First-principles data

crystal & space group & case & theory & remark & a$_{iso}$(²⁷Al) [MHz] & ²⁷Al anisotropic hyperfine constant b (A∥ = a + 2b) [MHz] \\
\hline
α-Al2O3 & R-3c & N on O's site next to Zn on Al's site, charge -1, spin 1/2, about C1 symmetry, nucleus: Al with 5 O at 1.87 to 1.98 Å and 1 N at 1.88 Å, 1.88 Å from the atom with the most spin & PBEsol on HSE06 geometries & the isotropic part lacks core polarization & -24.6 & 1.14 \\
wurtzite AlN & - & defect pair of B at the Al position and interstitial H ($\mathrm{B_{Al}}$–$\mathrm{H_{i}}$), charge 0, spin 1/2, about Cs symmetry, nucleus: Al with 4 N at 1.87 to 1.93 Å, 3.1 Å from the atom with the most spin, mean of 2 alike & DFT-HSE06 & this charge is never the stable one; the isotropic part lacks core polarization & 13.6 & 1.11 \\